Calculated properties

Re diffusion along the Σ = 5 symmetrical [001] tilt boundary on the (310) plane in body-centred cubic Mo by DFT (PBEsol) (remark: the same calculation in r2SCAN missed its lab check) => E_m^[001] (Re interstitial/interstitialcy) 0.77 eV, E_m^[1-30] (Re interstitial/interstitialcy) 0.90 eV